Simulation summary

Formula & Space group & System & Theory & Result & lab value \\
\hline
Rb2AgBiF6 & Fm-3m & - & DFT-PBEsol & onset of strong absorption (10 per μm) 3.065 eV; reflectance at 589 nm 8.943 %; refractive index at 589 nm 1.853; extinction coefficient at 589 nm 0.000; refractive index at 193 nm 1.653; extinction coefficient at 193 nm 0.606 & - \\
SrVSbO6 & P-1 & P-1 order with 33% unlike pairs & hybrid DFT (HSE06) & onset of strong absorption (10 per μm) 4.463 eV; reflectance at 589 nm 11.21 %; refractive index at 589 nm 2.006; extinction coefficient at 589 nm 0.000; refractive index at 193 nm 2.002; extinction coefficient at 193 nm 0.726 & - \\
Ni2In-type SrF2 & - & - & mBJ & onset of strong absorption (10 per μm) 9.380 eV; reflectance at 589 nm 3.485 %; refractive index at 589 nm 1.459; extinction coefficient at 589 nm 0.000; refractive index at 193 nm 1.541; extinction coefficient at 193 nm 0.000 & SrF2 (Fm-3m): refractive index 1.429 (at 2000 nm) \\
BiF3 & No. 63 & - & evGW@r2SCAN & onset of strong absorption (10 per μm) 8.362 eV; reflectance at 589 nm 7.073 %; refractive index at 589 nm 1.725; extinction coefficient at 589 nm 0.000; refractive index at 193 nm 1.958; extinction coefficient at 193 nm 0.000 & BiF3 (cubic, Fm-3m): refractive index 1.74 (at 589 nm) \\
Ga5N3As2 & No. 5 & - & DFT (r2SCAN) & onset of strong absorption (10 per μm) 2.511 eV; reflectance at 589 nm 28.43 %; refractive index at 589 nm 3.266; extinction coefficient at 589 nm 0.236; refractive index at 193 nm 2.330; extinction coefficient at 193 nm 2.268 & - \\
Ag2YGaGeO6 & No. 5 & - & DFT-PBEsol & onset of strong absorption (10 per μm) 3.660 eV; reflectance at 589 nm 15.25 %; refractive index at 589 nm 2.282; extinction coefficient at 589 nm 0.008; refractive index at 193 nm 1.841; extinction coefficient at 193 nm 1.048 & - \\
ZnGa2S2TeSe & No. 1 & -0.8% strain applied along the [001] axis & hybrid DFT (HSE06) & onset of strong absorption (10 per μm) 3.378 eV; reflectance at 589 nm 20.51 %; refractive index at 589 nm 2.655; extinction coefficient at 589 nm 0.000; refractive index at 193 nm 2.585; extinction coefficient at 193 nm 1.931 & - \\
Ca2SnGeO6 & No. 87 & lattice parameters set to Ca2TiGeO6 values & DFT-PBEsol & onset of strong absorption (10 per μm) 4.324 eV; reflectance at 589 nm 12.79 %; refractive index at 589 nm 2.113; extinction coefficient at 589 nm 0.000; refractive index at 193 nm 2.671; extinction coefficient at 193 nm 0.422 & - \\
InAl4As4Sb & I-4m2 & at 2 GPa & DFT (r2SCAN) & onset of strong absorption (10 per μm) 2.670 eV; reflectance at 589 nm 30.94 %; refractive index at 589 nm 3.505; extinction coefficient at 589 nm 0.078; refractive index at 193 nm 1.293; extinction coefficient at 193 nm 2.739 & - \\
SrAu2GeO4 & No. 23 & - & evGW0@r2SCAN & onset of strong absorption (10 per μm) 3.486 eV; reflectance at 589 nm 17.04 %; refractive index at 589 nm 2.406; extinction coefficient at 589 nm 0.000; refractive index at 193 nm 2.016; extinction coefficient at 193 nm 0.923 & - \\
ε-Bi2O3 & Pccn & +2% uniaxial strain along [100], other dimensions held & DFT (r2SCAN) & onset of strong absorption (10 per μm) 3.558 eV; reflectance at 589 nm 17.30 %; refractive index at 589 nm 2.424; extinction coefficient at 589 nm 0.000; refractive index at 193 nm 2.129; extinction coefficient at 193 nm 1.492 & unstrained Bi2O3 (monoclinic, P21/c): refractive index 2.45 (at 589 nm, only one index listed) \\
CaCdMo2O8 & I-4 & on the lattice of SrCaMo2O8 & DFT (r2SCAN) & onset of strong absorption (10 per μm) 4.137 eV; reflectance at 589 nm 14.99 %; refractive index at 589 nm 2.264; extinction coefficient at 589 nm 0.000; refractive index at 193 nm 2.301; extinction coefficient at 193 nm 0.694 & - \\
BeMg2SeTe2 & No. 44 & (010) in-plane biaxial strain of +1.2% & DFT (r2SCAN) & onset of strong absorption (10 per μm) 3.999 eV; reflectance at 589 nm 18.75 %; refractive index at 589 nm 2.528; extinction coefficient at 589 nm 0.000; refractive index at 193 nm 1.978; extinction coefficient at 193 nm 2.390 & - \\
tetragonal InTe & No. 140 & uniaxial strain ∥ [001]: +2.4%, transverse dimensions constant & DFT (r2SCAN) & onset of strong absorption (10 per μm) 1.875 eV; reflectance at 589 nm 41.13 %; refractive index at 589 nm 4.468; extinction coefficient at 589 nm 0.679; refractive index at 193 nm 1.037; extinction coefficient at 193 nm 2.129 & - \\
Bi2LaInO6 & No. 146 & - & DFT (r2SCAN) & onset of strong absorption (10 per μm) 3.591 eV; reflectance at 589 nm 17.75 %; refractive index at 589 nm 2.456; extinction coefficient at 589 nm 0.000; refractive index at 193 nm 2.077; extinction coefficient at 193 nm 1.395 & - \\
MgGeP2 & No. 122 & - & LAK & onset of strong absorption (10 per μm) 2.761 eV; reflectance at 589 nm 27.04 %; refractive index at 589 nm 3.167; extinction coefficient at 589 nm 0.000; refractive index at 193 nm 1.839; extinction coefficient at 193 nm 2.440 & - \\
PbMg2Cl6 & P-31m & +1.12% shear strain between [1-100] and [11-20] & BEEF-vdW & onset of strong absorption (10 per μm) 4.429 eV; reflectance at 589 nm 10.60 %; refractive index at 589 nm 1.965; extinction coefficient at 589 nm 0.000; refractive index at 193 nm 1.193; extinction coefficient at 193 nm 0.519 & - \\
ordered Sc0.625Ga0.375N & No. 21 & - & DFT (r2SCAN) & onset of strong absorption (10 per μm) 2.781 eV; reflectance at 589 nm 27.93 %; refractive index at 589 nm 3.242; extinction coefficient at 589 nm 0.013; refractive index at 193 nm 2.641; extinction coefficient at 193 nm 1.873 & - \\
Pb3CdSe4 & No. 38 & at 1 GPa & r2SCAN+rVV10 & onset of strong absorption (10 per μm) 1.720 eV; reflectance at 589 nm 47.62 %; refractive index at 589 nm 4.906; refractive index at 193 nm 1.045; extinction coefficient at 193 nm 1.815 & - \\
CaCu2GeSe4 & No. 82 & - & N12-SX & onset of strong absorption (10 per μm) 1.952 eV; reflectance at 589 nm 33.54 %; refractive index at 589 nm 3.588; extinction coefficient at 589 nm 0.737; refractive index at 193 nm 2.246; extinction coefficient at 193 nm 1.316 & - \\
Mg2HgO3 & No. 10 & - & DFT (r2SCAN) & onset of strong absorption (10 per μm) 2.553 eV; reflectance at 589 nm 18.31 %; refractive index at 589 nm 2.457; extinction coefficient at 589 nm 0.283; refractive index at 193 nm 1.593; extinction coefficient at 193 nm 0.852 & - \\
YScO3 & Pnma & +1.5% uniaxial strain along [100], other dimensions held & DFT (r2SCAN) & onset of strong absorption (10 per μm) 5.361 eV; reflectance at 589 nm 12.93 %; refractive index at 589 nm 2.123; extinction coefficient at 589 nm 0.000; refractive index at 193 nm 2.793; extinction coefficient at 193 nm 1.042 & - \\
CdSnP2 & No. 115 & - & r2SCAN0 & onset of strong absorption (10 per μm) 2.431 eV; reflectance at 589 nm 28.95 %; refractive index at 589 nm 3.303; extinction coefficient at 589 nm 0.280; refractive index at 193 nm 2.140; extinction coefficient at 193 nm 2.539 & CdSnP2 (chalcopyrite, I-42d): refractive index 3.1 (at 1600 nm) \\
MgHgGe2P4 & No. 82 & +1.2% strain applied along the [001] axis & DFT (r2SCAN) & onset of strong absorption (10 per μm) 2.108 eV; reflectance at 589 nm 40.25 %; refractive index at 589 nm 4.422; extinction coefficient at 589 nm 0.456; refractive index at 193 nm 1.604; extinction coefficient at 193 nm 2.334 & - \\
In2AlPAs2 & Pm & - & r2SCAN-L & onset of strong absorption (10 per μm) 2.158 eV; reflectance at 589 nm 35.47 %; refractive index at 589 nm 3.900; extinction coefficient at 589 nm 0.406; refractive index at 193 nm 1.119; extinction coefficient at 193 nm 2.486 & - \\
AgH4WNTe4 & No. 82 & - & r2SCAN+D3(BJ) & onset of strong absorption (10 per μm) 1.077 eV; reflectance at 589 nm 34.93 %; refractive index at 589 nm 3.196; extinction coefficient at 589 nm 1.429; refractive index at 193 nm 1.834; extinction coefficient at 193 nm 1.639 & - \\
beta-GaSe & - & +0.5% strain applied along the [0001] axis & DFT (LDA) & onset of strong absorption (10 per μm) 2.650 eV; reflectance at 589 nm 29.07 %; refractive index at 589 nm 3.334; extinction coefficient at 589 nm 0.131; refractive index at 193 nm 2.147; extinction coefficient at 193 nm 2.294 & unstrained GaSe (phase not stated): refractive index 2.6 (mid-infrared) \\
Li2InAlSSe3 & P1 & - & DFT-PBEsol & onset of strong absorption (10 per μm) 2.984 eV; reflectance at 589 nm 21.42 %; refractive index at 589 nm 2.723; extinction coefficient at 589 nm 0.001; refractive index at 193 nm 2.146; extinction coefficient at 193 nm 1.741 & - \\
AlB2N2P & No. 156 & - & DFT-PBEsol & onset of strong absorption (10 per μm) 3.533 eV; reflectance at 589 nm 22.77 %; refractive index at 589 nm 2.825; extinction coefficient at 589 nm 0.019; refractive index at 193 nm 3.241; extinction coefficient at 193 nm 1.359 & - \\
La2PbZrO6 & No. 146 & - & hybrid DFT (HSE06) & onset of strong absorption (10 per μm) 4.385 eV; reflectance at 589 nm 12.78 %; refractive index at 589 nm 2.113; extinction coefficient at 589 nm 0.000; refractive index at 193 nm 2.534; extinction coefficient at 193 nm 0.667 & - \\
ThTlLiSe3 & No. 63 & - & Hartree-Fock & onset of strong absorption (10 per μm) 8.550 eV; reflectance at 589 nm 11.21 %; refractive index at 589 nm 2.007; extinction coefficient at 589 nm 0.000; refractive index at 193 nm 2.344; extinction coefficient at 193 nm 0.000 & - \\
ordered Mg0.5Cd0.5Se & No. 38 & (100) in-plane biaxial strain of +0.5% & hybrid DFT (HSE06) & onset of strong absorption (10 per μm) 3.672 eV; reflectance at 589 nm 15.71 %; refractive index at 589 nm 2.313; extinction coefficient at 589 nm 0.000; refractive index at 193 nm 2.470; extinction coefficient at 193 nm 1.500 & - \\